Within r²SCAN, the (001) face of PtZn<sub>2</sub>Al<sub>6</sub> intermetallic (space group Immm, No. 71) (outermost layer ZnAl<sub>2</sub>, subsurface PtAl<sub>2</sub>) is found to have a tensile surface stress averaged over directions of 1.0 N/m.
The (100) surface of LaMg4Pd (space group Pmma) (ending in half a plane of Mg over Mg and LaMgPd) was studied in r²SCAN, where its tensile surface stress averaged over directions equals 0.5 N/m.
Within r²SCAN, the (100) face of Sc<sub>2</sub>MgGa<sub>2</sub> intermetallic (space group P4/mbm, No. 127) (outermost layer half a layer of Mg, subsurface Ga) is found to have a tensile surface stress averaged over directions of 1.2 N/m.
Within r²SCAN, the (100) face of TiCr<sub>2</sub> intermetallic (space group Fd-3m, No. 227) (outermost layer half a layer of Cr, subsurface Ti) is found to have a tensile surface stress averaged over directions of 3.3 N/m.
The (20-1) face of Cs<sub>2</sub>GeSe<sub>3</sub> (space group C2/m, No. 12) (outermost layer Cs, subsurface Se) was studied in r2SCAN+rVV10, where its tensile surface stress averaged over directions equals -0.2 N/m.
The (110) surface of AsSe2 (space group C2/m) (ending in As over AsSe) was studied in r2SCAN+rVV10, where its tensile surface stress averaged over directions equals 0.2 N/m.
The (010) surface of Ca2ScMoO6 (space group P21/c) (ending in O over O and Ca) was studied in r2SCAN+U, where its tensile surface stress averaged over directions equals -0.5 N/m.
The (001) face of MgIr<sub>4</sub>ZnGa<sub>2</sub> intermetallic (space group P4/mmm, No. 123) (outermost layer half a layer of MgGa, subsurface 2 Ir) was studied in r²SCAN, where its tensile surface stress averaged over directions equals 2.7 N/m.
The (100) face of Ti<sub>3</sub>Bi intermetallic (space group Pm-3n, No. 223) (outermost layer half a layer of Ti, subsurface Ti<sub>2</sub>Bi) was studied in r²SCAN, where its tensile surface stress averaged over directions equals 0.7 N/m.
Within r2SCAN+rVV10, the (100) face of BaSr<sub>3</sub>Ir intermetallic (space group P2<sub>1</sub>, No. 4) (outermost layer 2 Sr, subsurface Ir) is found to have a tensile surface stress averaged over directions of 0.3 N/m.
The (11-20) face of ZnCdTeSe (space group R3m, No. 160) (outermost layer ZnCdTeSe, subsurface ZnCdTeSe) was studied in r2SCAN+rVV10, where its tensile surface stress averaged over directions equals 0.3 N/m.
The (010) face of ruthenium molybdenum sulfide RuMo<sub>2</sub>S<sub>4</sub> (space group P-1, No. 2) (outermost layer S, subsurface MoS) was studied in r²SCAN, where its tensile surface stress averaged over directions equals 0.2 N/m.
Within r²SCAN, the (101) surface of YNb2Al4 (space group I4/mmm) (ending in 2 Al over Nb) is found to have a tensile surface stress averaged over directions of 0.5 N/m.
The (100) face of titanium nickel phosphide Ti<sub>2</sub>NiP<sub>5</sub> (space group Pnma, No. 62) (outermost layer P, subsurface P and TiNi) was studied in r²SCAN, where its tensile surface stress averaged over directions equals 1.7 N/m.
Within r2SCAN+rVV10, the (001) face of Ba<sub>5</sub>P<sub>5</sub>I<sub>3</sub> (space group C2/m, No. 12) (outermost layer I, subsurface Ba, P and P) is found to have a tensile surface stress averaged over directions of 0.0 N/m.
The (110) face of PdSn<sub>3</sub> intermetallic (space group Cmce, No. 64) (outermost layer 2 Sn, subsurface Pd) was studied in r²SCAN, where its tensile surface stress averaged over directions equals 0.0 N/m.